Simulation summary

1. ferroelectric orthorhombic hafnium dioxide, nitrogen–vacancy complex (N_O–V_O), charge 0, spin 1/2, on the O site with 3 Hf at a mean 2.10 Å and the O site with 4 Hf at a mean 2.18 Å, about C1 symmetry, nucleus: Hf with 6 O at 2.06 to 2.26 Å and 1 N at 2.14 Å, 6.39 Å from the atom with the most spin: HSE06 (remark: hardly checked against measurements for such a metal; the electron may be partly the host's own; the orbital term is left out, and may be large; the isotropic part lacks core polarization) isotropic ¹⁷⁷Hf hyperfine coupling a 26.4 MHz, axial ¹⁷⁷Hf hyperfine coupling b (A∥ = a + 2b) 0.87 MHz